DFT results

Compound, Space group, System, Theory, Result
orthorhombic AgRuW2, Cmmm, -, HISS, N(E) within ~0.2 eV of EF 0.395 states/eV per atom
CaAg4P2, R-3m, -, DFT-HSE06, N(E) within ~0.2 eV of EF 0.032 states/eV per atom
monoclinic AuCa2Ga3, Cm, -2.4% [001] uniaxial strain, DFT-HSE06, N(E) within ~0.2 eV of EF 0.289 states/eV per atom; elastic strain energy 3.333 meV atom⁻¹; axial stress under uniaxial loading (tensile positive) -2.217 GPa
Hf2InN, P63/mmc, +1% biaxial strain in the (11-20) plane, DFT-PBEsol, "N(E) within ~0.2 eV of EF 0.358 states/eV per atom; elastic strain energy 3.249 meV atom⁻¹; average in-plane normal stress (+ tensile, − compressive) 3.078 GPa"
tetragonal Ag4Pd4Pt, I4/mmm, -2% [001] uniaxial strain, DFT-HSE06, N(E) within ~0.2 eV of EF 0.347 states/eV per atom; elastic strain energy 0.939 meV atom⁻¹; axial stress under uniaxial loading (tensile positive) -1.143 GPa
rhombohedral ordered YTe0.5Se0.5, R3m, +0.75% [11-20] uniaxial strain, DFT-HSE06, N(E) within ~0.2 eV of EF 0.105 states/eV per atom; elastic strain energy 0.409 meV atom⁻¹; axial stress under uniaxial loading (tensile positive) 0.662 GPa
WFe5, P-62m, on the lattice of WNi5, DFT (LDA), N(E) within ~0.2 eV of EF 1.260 states/eV per atom; largest atomic spin magnetic moment 0.003 Bohr magnetons; spin polarization P close to the Fermi level -0.10 %
orthorhombic C4Nb3Zr, Pmmm, -, DFT-HSE06, N(E) within ~0.2 eV of EF 0.286 states/eV per atom
cubic CHfN3Zr3, Pm-3m, -, BEEF-vdW, N(E) within ~0.2 eV of EF 0.294 states/eV per atom
tetragonal As2EuNiV, I-4m2, -, DFT-PBEsol, N(E) within ~0.2 eV of EF 0.777 states/eV per atom; spin polarization P close to the Fermi level 73.65 %; shear modulus (VRH average) 38.24 GPa; E_VRH 99.02 GPa; stiffness matrix element C11 147.6 GPa; stiffness matrix element C12 62.30 GPa
tetragonal Ta2VW3, P4/mmm, in the unit cell of TiTa2W3, DFT-PBEsol, "N(E) within ~0.2 eV of EF 0.815 states/eV per atom; unscreened plasma energy averaged over polarisation directions 7.415 eV; Drude ħω_p (ab-plane component) 7.619 eV; c-axis unscreened plasma energy 6.991 eV; product of resistivity and electron mean free path, averaged over directions 6.527 10⁻¹⁶ Ω m²; basal-plane ρλ 6.138 10⁻¹⁶ Ω m²"
Ba2CuZnAl2, P-6m2, -, LDA+SOC, N(E) within ~0.2 eV of EF 0.977 states/eV per atom
tetragonal Au2Y, I4/mmm, -, DFT-r2SCAN, "N(E) within ~0.2 eV of EF 0.347 states/eV per atom; average Fermi velocity 6.879 10⁵ m/s; unscreened plasma energy averaged over polarisation directions 4.910 eV; Drude ħω_p (ab-plane component) 4.809 eV; c-axis unscreened plasma energy 5.107 eV; product of resistivity and electron mean free path, averaged over directions 15.87 10⁻¹⁶ Ω m²"
orthorhombic NiSi, Pmmn, +2.25% [001]/[010] shear strain, MS-B86bl, N(E) within ~0.2 eV of EF 0.267 states/eV per atom; average Fermi velocity 5.905 10⁵ m/s; elastic strain energy 2.339 meV atom⁻¹; shearing stress (τ) 2.954 GPa
monoclinic B8NbV, C2/m, -, DFT (LDA), N(E) within ~0.2 eV of EF 0.328 states/eV per atom
cubic IrMgRuSn, F-43m, -, TM, N(E) within ~0.2 eV of EF 0.344 states/eV per atom; average Fermi velocity 7.366 10⁵ m/s
orthorhombic CGe2SiSn4, Amm2, "uniaxial [100] strain of +1.6%, laterally clamped", r²SCAN+D3(BJ)-ATM, N(E) within ~0.2 eV of EF 0.163 states/eV per atom; elastic strain energy 1.996 meV atom⁻¹; axial stress under uniaxial loading (tensile positive) 1.649 GPa
tetragonal GaNiTi2, P4/mmm, in the unit cell of Sc2NiGa, DFT-HSE06, N(E) within ~0.2 eV of EF 0.296 states/eV per atom; spin polarization P close to the Fermi level 16.17 %; largest atomic spin magnetic moment 0.966 Bohr magnetons
tetragonal Au2InMg3, P4/mmm, -, DFT-PBEsol, "N(E) within ~0.2 eV of EF 0.334 states/eV per atom; unscreened plasma energy averaged over polarisation directions 8.202 eV; Drude ħω_p (ab-plane component) 8.461 eV; c-axis unscreened plasma energy 7.657 eV; product of resistivity and electron mean free path, averaged over directions 9.336 10⁻¹⁶ Ω m²; basal-plane ρλ 8.886 10⁻¹⁶ Ω m²"
MgRuIrGa, F-43m, on the lattice of MgRuIrSn, DFT (LDA), N(E) within ~0.2 eV of EF 0.953 states/eV per atom; average Fermi velocity 4.567 10⁵ m/s
hexagonal C2SbTi4Zn, P-6m2, in the unit cell of Ti4AuC2Sb, LAK, N(E) within ~0.2 eV of EF 0.460 states/eV per atom
Ti2N, P-3m1, -, TM, N(E) within ~0.2 eV of EF 1.022 states/eV per atom; average Fermi velocity 2.206 10⁵ m/s
tetragonal Cd2Si2Sr, I4/mmm, -, DFT-r2SCAN, "N(E) within ~0.2 eV of EF 0.201 states/eV per atom; unscreened plasma energy averaged over polarisation directions 3.646 eV; Drude ħω_p (ab-plane component) 3.904 eV; c-axis unscreened plasma energy 3.066 eV; product of resistivity and electron mean free path, averaged over directions 31.48 10⁻¹⁶ Ω m²; basal-plane ρλ 28.37 10⁻¹⁶ Ω m²"
tetragonal NiPt2Ti, P4/mmm, in the unit cell of ZrPt2Ni, WC, N(E) within ~0.2 eV of EF 0.455 states/eV per atom; average Fermi velocity 2.160 10⁵ m/s; largest atomic spin magnetic moment 0.000 Bohr magnetons